DFT results

With r2SCAN, we obtain for Ti at the Σ11 (332)[1-10] symmetric tilt grain boundary in bcc Mo (1.07 solute atoms per nm²) (remark: this method missed its lab check; the solute's site lies off the boundary plane) a segregation energy from its most stable site in bulk Mo (negative if bound) (most stable site) of 0.10 eV.